First-principles data

Ca3 Cu1 Ga2 P3 S1 (space group R3m)
functional: r²SCANh
calculated E_gap: 0.78 eV

ScRu4Ge2 (space group P42/mnm)
functional: PBEsol
calculated E_gap: 0.00 eV

As2 Cd1 S2 Si1 Zn2 (space group P-4m2)
functional: G0W0 with spin-orbit coupling
calculated E_gap: 1.43 eV

ordered MgTe0.8Se0.2 (space group R3m)
functional: HSE06+D3
calculated E_gap: 1.63 eV

YSc15SnSi15O56 (space group C2)
functional: HSE06
calculated E_gap: 5.68 eV

Cu2Ti3O7 (space group P-1)
functional: HSE06
calculated E_gap: 2.28 eV

Ag3 Al5 S9 (space group C2)
functional: HSE06
calculated E_gap: 2.92 eV

B3 C26 N3 (space group R3m)
functional: HSE06
calculated E_gap: 0.59 eV

Bi2 Mg3 O6 (space group C2/m)
functional: r²SCAN
calculated E_gap: 2.94 eV

O48 Sn15 Te1 Zn16 (space group R3)
functional: r²SCANh
calculated E_gap: 2.06 eV

Ga1 Li1 N4 Sr2 Zn2 (space group C2/m)
functional: HSE06
calculated E_gap: 1.92 eV

Be1 Mg1 P4 Si2 (space group Pc)
functional: HSE06
calculated E_gap: 2.30 eV